Q: What does PBE0-D3(BJ)//ωB97X-D3(BJ) give for the gas-phase ion-pair formation e⁻ + SnMe(NMe2)2 → SnMe(NMe2)⁻ + NMe2⁺ (rearranged) + e⁻ (remark: not checked against measurements)?
A: The thermochemical threshold energy at 0 K is 6.42 eV.

Q: What does CCSD(T)//ωB97X-D3(BJ) give for the gas-phase dissociative electron attachment e⁻ + Si(iBu)F3 → Si(iBu)F2⁻ + F (remark: not checked against measurements)?
A: The thermochemical threshold energy at 0 K is 5.40 eV.

Task: estimate the CCSD(T)//ωB97X-D3(BJ) result for the gas-phase dissociative electron attachment e⁻ + SbMe2(OiPr) → SbMe2⁻ + OiPr (remark: not checked against measurements).
Answer: thermochemical threshold energy at 0 K 2.25 eV

Task: estimate the ωB97M-V//ωB97X-D3(BJ) result for the gas-phase dissociative ionization e⁻ + Ru(NH2)(hfac)(CO)2 → Ru(hfac)(CO)2 + NH2⁺ + 2 e⁻ (hfac: hexafluoroacetylacetonato) (remark: not checked against measurements).
Answer: thermochemical threshold energy at 0 K 13.23 eV

Q: What does PBE0-D3(BJ)//ωB97X-D3(BJ) give for the gas-phase dissociative electron attachment e⁻ + MnCp(CO)(N2) → MnCp(N2)⁻ (as loosely held pieces) + CO (remark: not checked against measurements; a ground state's spin is unsure)?
A: The thermochemical threshold energy at 0 K is 0.41 eV.

Task: estimate the CCSD(T)//ωB97X-D3(BJ) result for the gas-phase dissociative electron attachment e⁻ + AuMe(PF3) → AuMe⁻ + PF3 (remark: not checked against measurements).
Answer: thermochemical threshold energy at 0 K 0.82 eV

Task: estimate the CCSD(T)//ωB97X-D3(BJ) result for the gas-phase ion-pair formation e⁻ + SnMe3(O2CH) → SnMe3⁺ + O2CH⁻ + e⁻ (remark: not checked against measurements).
Answer: thermochemical threshold energy at 0 K 7.23 eV

Q: What does B2GP-PLYP-D3(BJ)//ωB97X-D3(BJ) give for the gas-phase dissociative ionization e⁻ + SeCl(OSiMe3) → SeCl + OSiMe3⁺ (rearranged) + 2 e⁻ (remark: not checked against measurements)?
A: The thermochemical threshold energy at 0 K is 8.80 eV.

Q: What does ωB97M-V//ωB97X-D3(BJ) give for the gas-phase dissociative ionization e⁻ + MnCp(CO)(OH2) → MnCp(OH2) + CO⁺ + 2 e⁻ (remark: not checked against measurements; a ground state's spin is unsure)?
A: The thermochemical threshold energy at 0 K is 14.96 eV.

Task: estimate the B2GP-PLYP-D3(BJ)//ωB97X-D3(BJ) result for the gas-phase ion-pair formation e⁻ + PtCl2(cod) → PtCl(cod)⁺ + Cl⁻ + e⁻ (cod: 1,5-cyclooctadiene) (remark: not checked against measurements).
Answer: thermochemical threshold energy at 0 K 6.82 eV

Task: estimate the ωB97M-V//ωB97X-D3(BJ) result for the gas-phase ion-pair formation e⁻ + Co(vtms)(CO)2(NO) → Co(vtms)(CO)2⁺ + NO⁻ + e⁻ (vtms: vinyltrimethylsilane) (remark: not checked against measurements; far from the other functionals; spin-contaminated).
Answer: thermochemical threshold energy at 0 K 7.41 eV

Q: What does PBE0-D3(BJ)//ωB97X-D3(BJ) give for the gas-phase dissociative electron attachment e⁻ + Hf(NMe2)3(OAc) → Hf(NMe2)3⁻ + OAc (remark: not checked against measurements)?
A: The thermochemical threshold energy at 0 K is 5.50 eV.